Simulation summary

Task: estimate the LDA result for a 2D sheet of SnSe₂.
Answer: electron affinity χ 5.43 eV

Q: What does PBEsol+U give for a 2D sheet of CrSBr (+1.2% uniaxial strain in its plane, at right angles to a shortest lattice vector)?
A: The electron affinity χ is 6.01 eV.

Q: What does HSE06 give for a 2D sheet of ScGe₂SbSe₅ (+1.5% biaxial strain in its plane) (remark: doubtful)?
A: The electron affinity χ is 4.29 eV.

Q: What does PBE give for a 2D sheet of WSe₂?
A: The electron affinity χ is 3.51 eV.

Task: estimate the PBE result for a 2D sheet of SnMgO₂ (-1.5% uniaxial strain along a shortest lattice vector) (remark: doubtful).
Answer: electron affinity χ 1.24 eV

Task: estimate the rSCAN result for a sheet of ZrSSe (remark: doubtful).
Answer: electron affinity χ 5.18 eV

Task: estimate the HSE06@PBE result for a 2D sheet of Sn₂Pb₂S₃Te (remark: doubtful).
Answer: electron affinity χ 2.66 eV

Q: What does PBE give for a 2D sheet of CdBiO₂Cl?
A: The electron affinity χ is 3.61 eV.

Q: What does optB88-vdW give for a 2D sheet of Sn₃S₅Se (remark: doubtful)?
A: The electron affinity χ is 5.45 eV.

Q: What does revTPSS give for a 2D sheet of Hf₂Se₃S (-0.8% uniaxial strain along a shortest lattice vector)?
A: The electron affinity χ is 5.08 eV.

Q: What does PBE give for a 2D sheet of InGaS₂ (remark: doubtful)?
A: The electron affinity χ is 4.44 eV.

Task: estimate the PBE result for a sheet of PbSeO3 (+3% biaxial strain in its plane).
Answer: electron affinity χ 2.05 eV